Computed values

PBEsol gives the Cu<sub>Au</sub> defect in AuMg<sub>5</sub> (space group R32, rhombohedral) (1 in every 4 substituted) a unit-cell edge length a of 5.285 Å, a unit cell dimension c of 14.67 Å, an average distance from the dopant site to its 12 nearest neighbors of 3.015 Å and a relative change in volume per atom of -0.281 %.
PET-OMAD-S (machine-learned potential) predicts that In3AlSe4 (space group I-42m) has an average volume per atom of 25.5 Å³/atom.
PBEsol gives a (110) slab of rock-salt LiCl (space group Fm-3m, cubic) (t<sub>film</sub> = 10.7 Å) an electron affinity χ of 1.52 eV.
PBEsol predicts that N substituting for C (site 7 of 7) in 21R-SiC (space group R3m) (4.76% N) has a unit-cell edge length a of 3.076 Å, a unit cell dimension c of 52.75 Å, an average distance from the dopant site to its 4 nearest neighbors of 1.900 Å and a relative change in volume per atom of -0.601 %.